Task: estimate the r2SCAN result for Ni14Y3Ca in R3m.
Answer: μ_0M 0.18 T and spin polarization at E_F -43 %

Q: What does r2SCAN give for IrTi3Hf2 in P63/mmc?
A: The μ_0M is 0.098 T and the spin polarization at E_F is -18 %.

Task: estimate the r2SCAN+U+rVV10 result for Na5TiCl8 in Cmmm.
Answer: μ_0M 0.035 T

Task: estimate the r2SCAN result for ordered Rb0.5K1.5O3 in R-3c.
Answer: μ_0M 0.12 T and spin polarization at E_F -100 %

Task: estimate the r2SCAN result for Mn5C2 in C2/c.
Answer: μ_0M 0.20 T and spin polarization at E_F -13 %

Q: What does r2SCAN give for La4Fe in Fdd2?
A: The μ_0M is 0.016 T and the spin polarization at E_F is 26 %.

Task: estimate the r2SCAN result for GaNi5Ti6 in P-1.
Answer: μ_0M 0.18 T and spin polarization at E_F 19 %

Q: What does r2SCAN+U give for V3Mg2O8 in P63mc?
A: The μ_0M is 0.26 T.

Q: What does r2SCAN+U give for VScSbO6 in C2/c?
A: The μ_0M is 0.11 T.

Task: estimate the r2SCAN result for CrV in Pm-3m.
Answer: μ_0M 0.33 T and spin polarization at E_F -66 %

Q: What does r2SCAN+rVV10 give for GdNa3Br3Cl3 in R3?
A: The μ_0M is 0.29 T.

Task: estimate the r2SCAN result for Sc5Ga2Si in I4/mcm.
Answer: μ_0M 0.066 T and spin polarization at E_F 53 %

Q: What does r2SCAN+rVV10 give for La4MnCl5 in C2/m?
A: The μ_0M is 0.080 T and the spin polarization at E_F is 36 %.

Task: estimate the r2SCAN result for SrCu7F12 in Im-3.
Answer: μ_0M 0.15 T and spin polarization at E_F -100 %

Q: What does r2SCAN+rVV10 give for CsZn2NpCl8 in R-3?
A: The μ_0M is 0.14 T.

Q: What does r2SCAN+rVV10 give for Pu3NpK4S8 in R-3m?
A: The μ_0M is 0.52 T.

Task: estimate the r2SCAN+rVV10 result for AmAgFr2I6 in Fm-3m.
Answer: μ_0M 0.16 T and spin polarization at E_F 100 %

Q: What does r2SCAN give for SnMn2Ti2 in Cmmm?
A: The μ_0M is 0.55 T and the spin polarization at E_F is -39 %.

Task: estimate the r2SCAN result for ReK3Cl2F6 in C2/m.
Answer: μ_0M 0.097 T

Q: What does r2SCAN give for VNi9Cu2 in P4/mmm?
A: The μ_0M is 0.31 T and the spin polarization at E_F is -55 %.

Q: What does r2SCAN give for AlSc6Sb2 in P-62m?
A: The μ_0M is 0.32 T and the spin polarization at E_F is -52 %.

Q: What does r2SCAN+U give for alpha-V2Mn2O7?
A: The μ_0M is 0.83 T.

Q: What does r2SCAN+U give for CuNiCrO4 in Imma?
A: The μ_0M is 0.50 T and the spin polarization at E_F is 100 %.

Q: What does r2SCAN give for Ni7Co3 in Amm2?
A: The μ_0M is 1.19 T and the spin polarization at E_F is -69 %.